DFT results

PET-OMAD-S (machine-learned potential) predicts that BaMg$_2$As$_2$ (space group C2/m, No. 12) has a compression modulus of 47 GPa.
PBEsol predicts that A15 V3Ir (space group Pm-3n) has a compression modulus of 260 GPa.
PBEsol predicts that InAl2P2As (space group I-4m2) has a compression modulus of 75 GPa.
PET-OMAD-S (machine-learned potential) predicts that RuRhAl$_2$ (space group P4/mmm, No. 123) (1 + 1 superlattice) has a compression modulus of 197 GPa.
r2SCAN gives HfMoN$_2$ (space group P$\bar{6}$m2, No. 187) a compression modulus of 303 GPa.
r2SCAN gives Ca$_3$GeAs (space group Pm$\bar{3}$m, No. 221) a compression modulus of 35 GPa.
PBEsol predicts that Al3P2As (space group Imm2) has a compression modulus of 82 GPa.
PET-OMAD-S (machine-learned potential) predicts that RuO2 (space group P42/mnm) has a compression modulus of 264 GPa. In the lab, it shows a bulk modulus of 270 GPa.
PBEsol predicts that TiTaW$_2$ (space group P4mm, No. 99) has a compression modulus of 220 GPa.
PBEsol gives CrB-type CaSi (space group Cmcm) a compression modulus of 57 GPa.
PBEsol predicts that Ga$_2$AlPAs$_2$ (space group I$\bar{4}$m2, No. 119) has a compression modulus of 75 GPa.
PBEsol gives ordered Sn$_{0.5}$Si$_{0.5}$ (space group F$\bar{4}$3m, No. 216) a compression modulus of 61 GPa.
PBE predicts that B$_2$AsN (space group P$\bar{4}$m2, No. 115) has a compression modulus of 193 GPa.
PBEsol predicts that In$_2$AlP$_3$ (space group P3m1, No. 156) has a compression modulus of 72 GPa.
PET-OMAD-S (machine-learned potential) gives Hf$_2$TaC$_2$N (space group P$\bar{3}$m1, No. 164) a compression modulus of 263 GPa.
SevenNet-l3i5 (machine-learned potential) gives TaWMoAl (space group F$\bar{4}$3m, No. 216) a compression modulus of 237 GPa.
PBEsol predicts that ordered ZnS$_{0.5}$Se$_{0.5}$ (space group P3m1, No. 156) (-1% biaxial strain in the (0001) plane) has a compression modulus of 76 GPa.
r2SCAN predicts that GaB$_2$N$_2$P (space group I$\bar{4}$m2, No. 119) has a compression modulus of 216 GPa.
PBEsol gives V (space group Im-3m) a compression modulus of 198 GPa. When it is measured, the bulk modulus is 158 GPa.
LDA gives half-Heusler TaFeSb a compression modulus of 204 GPa.
PET-OMat-S (machine-learned potential) gives TaRuN (space group P4/nmm, No. 129) a compression modulus of 285 GPa.
PBEsol predicts that ordered In$_{0.25}$Al$_{0.75}$Sb (space group R3m, No. 160) has a compression modulus of 51 GPa.
PBEsol predicts that AgInSe2 (space group R-3m) has a compression modulus of 75 GPa. Measurements on AgInSe2 (chalcopyrite, I-42d) find a bulk modulus of 42 GPa.
PET-OMat-S (machine-learned potential) gives GaAl2BN4 (space group I-42m) a compression modulus of 215 GPa.